At the HSE06 level, Al on La's site next to Zr on La's site in hexagonal La2O3 (P-3m1) (charge 0, spin 1/2, about Cs symmetry, nucleus: La with 7 O at 2.40 to 2.65 Å, 4.01 Å from the atom with the most spin, mean of 2 alike) (remark: hardly checked against measurements for such a metal; this charge is never the stable one; the isotropic part lacks core polarization) shows a ¹³⁹La isotropic hyperfine coupling constant of 18.6 MHz and an axial component T of the ¹³⁹La A-tensor (A∥ = a_iso + 2T) of 0.78 MHz.